DFT results

Q: What does HSE give for the C-Fe pair (C_Si–Fe_i) in Si (net spin 3 μB at charge +1 and 2 μB at charge 0, in a metastable form at charge +1) (remark: the pair isn't bound at some charges)?
A: The (+/0) CTL above the VBM is 0.73 eV and the (+/0) CTL below the CBM is 0.41 eV.

Task: estimate the HISS result for the C-F pair (C_Si–F_C) in 4H-SiC (P63mc) (on the hexagonal site of Si and the quasi-cubic site of C, net spin 1 μB at charge 0 and 0 μB at charge -1) (remark: this method missed its lab check).
Answer: (0/-) CTL above the VBM 3.36 eV and (0/-) CTL below the CBM 0.32 eV